DFT results

When S substituting for Ir at the Σ3 (112)[1-10] symmetric tilt grain boundary in CsCl-type IrAl (one solute atom per 0.88 nm²) is calculated with RPBE (remark: not checked against measurements), the Rice-Wang change in work of separation per solute atom, solute at its most stable site on either fracture surface (negative if embrittling) is -3.24 eV.
We ran r2SCAN+rVV10 on the reaction In-O + H2O → In-OH + H-O of one molecule with one In-O bond in amorphous phase of In2O3 (single reaction site chosen for low E_TS and low E_product, 2.07 Å bond, first shell of attacked In: 5 O, of leaving O: 3 In, θ at O = 90° and 143° relative to the bond) (remark: this method missed its lab check on reaction energies; a learned potential made the glass; other bonds change too; the search is unsure in glasses with a metal; the attacked bond doesn't fully break) and found that its G(products) − G(reactants) at 25 °C with each gas at 1 bar is -0.05 eV, its G(products) − G(reactants) at 400 °C with each gas at 1 bar is 0.62 eV and its G(products) − G(reactants) at 900 °C with each gas at 1 bar is 1.49 eV.